crystal	system	theory	remark	HR factor, q = -2, starting at the q = -1 geometry
alpha-quartz SiO2	vacancy-hydrogen pair (Va_Si–H_i), μ_tot(q = -1) = 0 μB, μ_tot(q = -2) = 1 μB	r2SCAN	a lower electronic state was found; one charge is never the lowest (negative U); one vibration describes it poorly; from an extrapolated curve; such values missed their lab check	140